| crystal | functional | minimum gallium–sulfur bond distance d_min [Å] | minimum manganese–sulfur bond distance d_min [Å] |
|---|---|---|---|
| α-MnGa2S4 | r²SCAN | 2.20 | 2.51 |